DFT results

Q: What does r²SCAN+rVV10 give for Rb4CrS4 [P42/nmc]?
A: The conduction-band density-of-states effective mass is 4.4 m_e, the effective density of states at the conduction band edge at 300 K is 2.3e+20 cm⁻³, the energy separation to the next conduction band of the same spin is 0.00 eV, the energy of the opposite-spin conduction band minimum above the CBM is 0.82 eV, the effective mass (holes) is 4.3 m_e and the m$_{h}$* (DOS) is 2.3 m_e.

Q: What does r²SCAN+rVV10 give for CsYGe2Cl8 [P-1]?
A: The conduction-band density-of-states effective mass is 1.9 m_e, the effective density of states at the conduction band edge at 300 K is 6.6e+19 cm⁻³, the ΔE to next CB is 0.37 eV, the effective mass (holes) is 3.6 m_e, the m$_{h}$* (DOS) is 5.5 m_e and the effective density of states in the valence band at 300 K is 3.2e+20 cm⁻³.

Task: estimate the r²SCAN+rVV10 result for C10H4I2 [P21/c].
Answer: conduction-band density-of-states effective mass 3.8 m_e, effective density of states at the conduction band edge at 300 K 1.9e+20 cm⁻³, ΔE to next CB 0.00 eV, effective mass (holes) 5.8 m_e, m$_{h}$* (DOS) 9.0 m_e and effective density of states in the valence band at 300 K 6.8e+20 cm⁻³

Task: estimate the r²SCAN+rVV10 result for monoclinic Na3RuCl7 [#8].
Answer: conduction-band density-of-states effective mass 4.9 m_e, effective density of states at the conduction band edge at 300 K 2.7e+20 cm⁻³, energy separation to the next conduction band of the same spin 0.06 eV, effective mass (holes) 5.8 m_e, m$_{h}$* (DOS) 4.8 m_e and effective density of states in the valence band at 300 K 2.6e+20 cm⁻³